r²SCAN ΔSCF on HSE06 geometries gives an O atom (bonded to 1 C at 1.41 Å and 1 Si at 1.64 Å with an angle of 133°; bonded to the added C; 0.3 Å into the amorphous SiO2 from the interface) at C on Si's site (charge 0; 0.9 Å into the 4H-SiC from the interface) in a stack of 4H-SiC(11-20) surface covered with nitrided SiO₂ (remark: atoms' shifts narrowly missed their lab check; one small model of the interface) an O 1s BE shift vs. the same atom without the defect of 0.16 eV.
r²SCAN ΔSCF on r²SCAN+rVV10 geometries gives an O atom (bonded to H and C, and to Hf of the surface; donating an H bond to O) of intact adsorbed hexafluoroacetylacetone (enol) on clean monoclinic HfO₂(001) slab (adsorbed at a surface density of 0.95 × 10¹⁴ per cm²) (remark: not checked against measurements; the surface is metastable, as it has a lower form; at best metastable, as a reacted form is lower; a bond of the surface opens) an O 1s XPS chemical shift vs. O bonded to H and C in gaseous hexafluoroacetylacetone of -1.97 eV, an initial-state part of the O 1s shift (relative to O bonded to H and C in gaseous Hhfac) of -0.25 eV and a final-state (screening) part of the O 1s shift (relative to O bonded to H and C in gaseous Hhfac) of -1.72 eV.